Computed values

Ta(NMe2)5 adsorbed on hydroxylated hexagonal La2O3(0001), with 10.0 OH per nm² (0.83 intact molecules per nm²) was studied in r2SCAN+rVV10 (remark: one of several forms of this termination; the surface is metastable, as it has a lower form; a bond of the surface opens), where its shortest bond length between an Ta atom of the adsorbate and an O atom of the surface equals 2.14 Å, its shortest O-H···N hydrogen bond length, from surface H to acceptor N equals 2.03 Å, its largest Δr(Ta–N) upon adsorption equals 0.109 Å, its largest Δr(C–N) upon adsorption equals -0.024 Å and its largest Δr(C–H) upon adsorption equals 0.021 Å.